According to hybrid DFT (HSE06), N_O in low-density a-InGaZnO$_{4}$ (5.53 g/cm³) (remark: a learned potential made the glass; not checked against measurements, and a related check on crystals missed) has a σ[ε(+1/-1)], site-to-site of 0.26 eV and a site-to-site standard deviation of the charge transition level ε(+1/-1) relative to the VBM of 0.31 eV.